one Sc adatom on free-standing monolayer h-BN carrying a single Stone-Wales defect, where it lands from below by r2SCAN+rVV10 → Bader charge on the Sc atom 0.99 e, atomic moment of scandium by Hirshfeld analysis 0.85 Bohr magnetons, net spin moment 1 Bohr magnetons, closest Sc–N distance 2.21 Å, closest Sc–B distance 2.25 Å
orthorhombic TiSi (Pnma), Sc_Ti center by r2SCAN → Bader charge on Sc 1.41 e, local magnetic moment on Sc 0 Bohr magnetons, relaxation volume 5.8 Å3, nearest Sc–Si separation 2.61 Å, nearest Sc–Ti separation 3.20 Å
wurtzite GaN (P63mc), Ca on Ga's site next to Sc on Ga's site, charge -1, atom: Sc with 4 N at 2.00 to 2.09 Å, part of the defect by r2SCAN → net Bader charge on Sc in the ground state 1.85 e
m-HfO2, (Sc_Hf + Cu_i) complex, charge +2, atom: Sc with 7 O at 2.04 to 2.30 Å and 1 Cu at 2.55 Å, part of the defect by r2SCAN → net Bader charge on Sc in the ground state 2.08 e